{"formula": "La2Zr2O7", "sg": "Fd-3m", "case": "element: La", "xc": "r²SCAN, harmonic", "r2SCAN rms vibrational amplitude of La per Cartesian direction at 298 K [angstrom]": 0.081}